First-principles data

Ru(0001), with a quarter layer of O in hcp hollows (2×2), surface Ru atom (bonded to 9 Ru, and to O of the adsorbate; 1.2 Å below the adsorbate-free surface's top heavy atom) beside intact adsorbed benzaldehyde, coverage 0.99 per nm² | r2SCAN on r2SCAN+rVV10 geometries (remark: a bond of the surface opens) | ground-state Bader charge of Ru 0.25 e | Bader charge of Ru with the core hole (hole charge included) -0.07 e